Task: estimate the r²SCAN on r²SCAN+rVV10 geometries result for intact adsorbed pyridine on hydroxylated α-cristobalite SiO2(101) (single silanols, 4.9 OH/nm²) (adsorption density 0.61 nm⁻²).
Answer: ΔE_vac relative to the adsorbate-free surface -0.41 eV

Task: estimate the DFT-r2SCAN result for a Zn atom (bonded to 5 O; 3.98 Å from the defect) at interstitial H (charge -1; as a hydroxyl; nearest metals In at 2.5 Å, Ga at 2.6 Å, Ga at 2.7 Å, In at 2.8 Å and Ga at 2.9 Å) in amorphous InGaZnO4 (remark: not checked against measurements; a learned potential made the glass; metals trap two of the electrons, and in HSE06 such forms are almost never as stable as charge +1; without the cell's charged background, about 0.2 eV higher per unit of positive charge; with the core hole its sign may differ).
Answer: ΔEB(Zn 1s, initial state) with respect to the pristine-film Zn average -0.07 eV and defect-induced initial-state shift in the Zn 1s binding energy of the same atom 0.08 eV